HSE06@PBE predicts that ordered Sn0.5Si0.5O2(010) surface [Cmmm] (t_film = 13.0 Å) has a theoretical bandgap of 3.08 eV. MACE-MPA-0 (machine-learned potential) predicts that N substituting for C (site 6 of 6) in TiSiC2 [P3m1] (1 in 18) has a substitutional energy of -3.30 eV.